Simulation summary

α-cristobalite SiO2(101) with 4.9 single silanols per nm², Si atom (in a molecule with no bond to the surface; bonded to 2 H and 2 N) of intact adsorbed SiH2(NHtBu)2, coverage 0.61 per nm² by r2SCAN ΔSCF on r2SCAN+rVV10 geometries (remark: not checked against measurements) -> core-level Si 2p3/2 binding-energy shift (relative to Si bonded to 2 H and 2 N in gaseous SiH2(NHtBu)2) 0.59 eV, initial-state part of the Si 2p3/2 shift (relative to Si bonded to 2 H and 2 N in gaseous SiH2(NHtBu)2) 1.25 eV, final-state (screening) part of the Si 2p3/2 shift (relative to Si bonded to 2 H and 2 N in gaseous SiH2(NHtBu)2) -0.66 eV
adsorbate-free Ru(0001), Si atom (in C5H16NSi2; bonded to N and 2 C, and to Ru of the surface) of reacted SiMe3(NHSiMe3) (split into C5H16NSi2 (on Ru) and CH3 (on Ru)), θ = 0.99 nm⁻² by RPBE ΔSCF on r2SCAN+rVV10 geometries (remark: not checked against measurements; other products may be lower) -> core-level Si 2p3/2 binding-energy shift (relative to Si bonded to N and 3 C in gaseous SiMe3(NHSiMe3), after adding the adsorbate-free surface's work function) -0.81 eV
amorphous Al₂O₃ surface at a coverage of 7.2 F atoms per nm², Si atom (bonded to 3 H and N; one of 3 alike) of intact adsorbed trisilylamine, θ = 0.90 nm⁻² by r2SCAN ΔSCF on r2SCAN+rVV10 geometries (remark: not checked against measurements; one small patch, and a learned potential made the glass; the surface is metastable, as it has a lower form) -> core-level Si 2p3/2 binding-energy shift (relative to Si bonded to 3 H and N in gaseous SiH3(NSi2H6)) 0.75 eV, initial-state part of the Si 2p3/2 shift (relative to Si bonded to 3 H and N in gaseous SiH3(NSi2H6)) 1.61 eV, final-state (screening) part of the Si 2p3/2 shift (relative to Si bonded to 3 H and N in gaseous SiH3(NSi2H6)) -0.86 eV